formula	symmetry	theory	result
Ba2PdZn	R3m	r2SCAN+rVV10	Ba 5d contribution to N(E_F) in states per eV per Ba atom 0.72; Pd 4d contribution to N(E_F) in states per eV per Pd atom 0.12; Zn 3d contribution to N(E_F) in states per eV per Zn atom 0.005
Ir4Mg8La	No. 139	r²SCAN	La 5d contribution to N(E_F) in states per eV per La atom 0.99; La 4f contribution to N(E_F) in states per eV per La atom 0.047; Ir 5d contribution to N(E_F) in states per eV per Ir atom 0.57
Pd6Au2Ga	P42/mnm	r²SCAN	Pd 4d contribution to N(E_F) in states per eV per Pd atom 0.44; Au 5d contribution to N(E_F) in states per eV per Au atom 0.19; Ga 4s contribution to N(E_F) in states per eV per Ga atom 0.11; Ga 4p contribution to N(E_F) in states per eV per Ga atom 0.14
Sn2PdMg8	No. 71	r²SCAN	Pd 4d contribution to N(E_F) in states per eV per Pd atom 0.083; Sn 5s contribution to N(E_F) in states per eV per Sn atom 0.033; Sn 5p contribution to N(E_F) in states per eV per Sn atom 0.42
Rh4Ba2Ge5	No. 63	r²SCAN	Ba 5d contribution to N(E_F) in states per eV per Ba atom 0.16; Rh 4d contribution to N(E_F) in states per eV per Rh atom 0.30; Ge 4s contribution to N(E_F) in states per eV per Ge atom 0.007; Ge 4p contribution to N(E_F) in states per eV per Ge atom 0.18
Rh2Pt	Immm	r²SCAN	Rh 4d contribution to N(E_F) in states per eV per Rh atom 1.68; Pt 5d contribution to N(E_F) in states per eV per Pt atom 1.05
Ag2YLa2	No. 11	r²SCAN	La 5d contribution to N(E_F) in states per eV per La atom 1.05; La 4f contribution to N(E_F) in states per eV per La atom 0.12; Y 4d contribution to N(E_F) in states per eV per Y atom 1.12; Ag 4d contribution to N(E_F) in states per eV per Ag atom 0.054
AmCu3SrRaO7	No. 25	r2SCAN+U	Ra 6d contribution to N(E_F) in states per eV per Ra atom 0.010; Sr 4d contribution to N(E_F) in states per eV per Sr atom 0.011; Cu 3d contribution to N(E_F) in states per eV per Cu atom 0.13; Am 6d contribution to N(E_F) in states per eV per Am atom 0.023; Am 5f contribution to N(E_F) in states per eV per Am atom 3.30; O 2p contribution to N(E_F) in states per eV per O atom 0.14
Ir3Tm5	No. 193	r²SCAN	Tm 5d contribution to N(E_F) in states per eV per Tm atom 0.51; Ir 5d contribution to N(E_F) in states per eV per Ir atom 0.19
Y2HfZrP4	P2/m	r²SCAN	Y 4d contribution to N(E_F) in states per eV per Y atom 0.36; Hf 5d contribution to N(E_F) in states per eV per Hf atom 0.68; Zr 4d contribution to N(E_F) in states per eV per Zr atom 0.93; P 3p contribution to N(E_F) in states per eV per P atom 0.12
RuMgLa2	No. 63	r2SCAN+rVV10	La 5d contribution to N(E_F) in states per eV per La atom 0.84; La 4f contribution to N(E_F) in states per eV per La atom 0.066; Ru 4d contribution to N(E_F) in states per eV per Ru atom 0.29
NiZrSc	No. 8	r²SCAN	Sc 3d contribution to N(E_F) in states per eV per Sc atom 0.61; Zr 4d contribution to N(E_F) in states per eV per Zr atom 0.96; Ni 3d contribution to N(E_F) in states per eV per Ni atom 0.35
IrMn3	No. 123	r²SCAN	Mn 3d contribution to N(E_F) in states per eV per Mn atom 0.32; Ir 5d contribution to N(E_F) in states per eV per Ir atom 0.37
Ag2Tl2F7	No. 65	r²SCAN	Tl 6s contribution to N(E_F) in states per eV per Tl atom 0.28; Tl 6p contribution to N(E_F) in states per eV per Tl atom 0.035; Ag 4d contribution to N(E_F) in states per eV per Ag atom 0.010; F 2p contribution to N(E_F) in states per eV per F atom 0.053
RuTl2KBr8	No. 10	r2SCAN+rVV10	Tl 6s contribution to N(E_F) in states per eV per Tl atom 0.97; Tl 6p contribution to N(E_F) in states per eV per Tl atom 0.013; Ru 4d contribution to N(E_F) in states per eV per Ru atom 1.15; Br 4p contribution to N(E_F) in states per eV per Br atom 0.46
Au4PdLa	No. 216	r²SCAN	La 5d contribution to N(E_F) in states per eV per La atom 1.28; La 4f contribution to N(E_F) in states per eV per La atom 0.095; Pd 4d contribution to N(E_F) in states per eV per Pd atom 0.14; Au 5d contribution to N(E_F) in states per eV per Au atom 0.15